Simulation summary

Hg2SbOF6 (Fd-3m, #227) by r2SCAN+rVV10 → spin polarization P of the electric current (P < 0 for minority spin) 0.00 %, root-mean-square band velocity at E_F 4.94 10⁵ m/s, minimum plasma frequency over all directions 0.85 eV, ρλ 359.5 10⁻¹⁶ Ω m², ρ × λ (best axis) 359.5 10⁻¹⁶ Ω m², ρλ along the worst axis 359.5 10⁻¹⁶ Ω m²
BiWSe2(0001) slab (P-6m2, #187) by r2SCAN+rVV10 → surface energy 0.2 J m-2
WFe2B2 (Cmmm, #65) by r²SCAN → cell volume per atom 10 Å^3/atom
Ag6Cd3Sb4Se9S3 (R3, #146) by r²SCAN → density 5.50 g/cm^3, E_hull (compound itself excluded from the hull) 30 meV atom⁻¹, cohesive energy E_c 2.82 eV/atom
Mg2PbN (R-3m) by r²SCAN → 300 K resistivity of 8-nm-wide square nanowires calculated with the r²SCAN functional 27.5 μΩ-cm
CaTiTa3V2Co2Ru4Sb7 (R3m) by r²SCAN → shear modulus 61 GPa
InAl4N5(120) slab (I-4, #82) by r2SCAN+rVV10 → surface energy 2.5 J m-2
3R-tungsten diselenide by r2SCAN with the gap of HSE06, with independent particles → Im(ñ) of the film at 365 nm 1.89, index of refraction of the film at 365 nm 3.97
Co5Ni7(010) slab (Cmmm, #65) by r²SCAN → surface energy 2.6 J m-2
Ag2CdGeO4 (I-4, #82) by r²SCAN → net magnetization 0.0 Bohr magnetons per atom
GeSe (Cmcm) by HSE06 with spin-orbit coupling → difference between the direct and fundamental band gaps (HSE06+SOC) 0.01 eV, decrease in the HSE06 bandgap on including SOC 0.02 eV
Sc3Se4 (Pm-3m, #221) by r²SCAN → density 4.75 g/cm^3, E_hull (compound itself excluded from the hull) 126 meV atom⁻¹, cohesive energy E_c 5.01 eV/atom, electronic density of states at the Fermi level N(E_F) 0.25 per eV per atom
Ag2TaNbO6 (R3, #146) by Meep, on r2SCAN with the gap of HSE06 → wire-grid extinction ratio (ER) at λ = 193 nm 37.4 dB, wire-grid polarizer transmittance at 193 nm 25 %
Nb2O3F3 (C2/c, #15) by r²SCAN → shear modulus 65 GPa, E 169 GPa
Cu2Sb2Se3 (P2_1/m, #11) by r2SCAN+rVV10 → density 5.85 g/cm^3, cohesive energy E_c 3.32 eV/atom, electronic density of states at the Fermi level N(E_F) 0.133 per eV per atom
TaVTc2 (Fm-3m), (110) surface by r²SCAN → work function 4.7 eV
KAlSb4 (Pnma, #62), temperature: 600, bands: hse06, carriers: electrons, doping: 19 by strained cells' levels (r2SCAN, without spin-orbit coupling) → CBM deformation potential E_def 3.9 eV
K2GaV3O10 (Pna2_1, #33) by r2SCAN+U → formation enthalpy -2.4 eV/atom
BaMo3Te3 (P6_3/m, #176) by r2SCAN+rVV10 → shear modulus 33 GPa, E 83 GPa
BaCu2O4 (Cmmm, #65), temperature: 300 by r²SCAN → LTC in the direction of easiest heat flow at 300 K from the phonon Boltzmann equation at the r2SCAN level 26.83 W/m-K, Tr(κ_L)/3 of the isotopically pure material at 300 K (BTE, r2SCAN functional) 12.55 W/m-K, proportion of heat-carrying phonon scattering due to four-phonon interactions in an r2SCAN BTE calculation at 300 K 9.3 %, r2SCAN BTE mean free path Λ_50 at 50% thermal conductivity accumulation at 300 K 14.0 nm, κ_L along a at 300 K (BTE, r2SCAN) 26.83 W/m-K, lattice thermal conductivity along the b axis at 300 K (BTE, r2SCAN) 4.26 W/m-K
CuRhO2 (P63/mmc) by r2SCAN+U, quasi-harmonic to first order → orientation-averaged CLTE at 300 K calculated with r²SCAN+U 4.0 ppm/K, r²SCAN+U average coefficient of linear thermal expansion between 300 and 1000 K 5.4 ppm/K, Grüneisen γ (r²SCAN+U, 300 K) 0.76, (∂p/∂T)_V (300 K, r2SCAN+U) 2.01 MPa/K, lattice thermal expansion coefficient d(ln a)/dT at T = 300 K (r²SCAN+U) 4.3 ppm/K, b-axis thermal expansion coefficient at 300 K (r2SCAN+U) 4.3 ppm/K
yttrium arsenide (P-6m2, #187) by r2SCAN's bands fitted to HSE06's (with spin-orbit coupling) → HSE06+SOC band gap of the bands used (negative for band overlap) 0.03 eV
BiHfTi2O8 (P-42m, #111) by HSE06 → computed energy gap 1.3 eV
CsTaW6SbO24(NO2) (R3) by r2SCAN+U → formation enthalpy -2.0 eV/atom
In4C6Te5 (P3m1, #156) by HSE06 → computed smallest direct gap 0.10 eV
Zr3BSe2 (P6_3/mmc, #194) by r²SCAN → net magnetization 0.0 Bohr magnetons per atom
CaAlNbO5 (Cc) by PBE0 → cell volume per atom 13 Å^3/atom
Nb4VO5 (R-3m) by r2SCAN+U → density 6.80 g/cm^3, E_hull (compound itself excluded from the hull) 39 meV atom⁻¹, electronic density of states at the Fermi level N(E_F) 0.26 per eV per atom
EuDy2Ta2WN6 (Cmcm, #63) by HSE06 (remark: 4f levels left out) → computed energy gap 0.0 eV
BaWO4 (P21/c) by r²SCAN → net magnetization 0.0 Bohr magnetons per atom
Ti5Ga2C3 (R-3m, #166) by r²SCAN → density 5.32 g/cm^3, E_hull (compound itself excluded from the hull) 0 meV atom⁻¹, cohesive energy E_c 6.09 eV/atom, electronic density of states at the Fermi level N(E_F) 0.29 per eV per atom
RbKNaAlH2F4 (P4_2/mmc, #131) by HSE06 → HSE06 band gap 7.13 eV